Computed values

palladium ruthenium platinum silicide (Pd3Ru2PtSi3) in Amm2, orthorhombic by MACE-MPA-0 (machine-learned potential) (remark: doubtful: the cell and its end members may not have kept one structure) -> mixing enthalpy with respect to P-62m PdRuSi and P-62m PdPtSi -9.426 meV atom⁻¹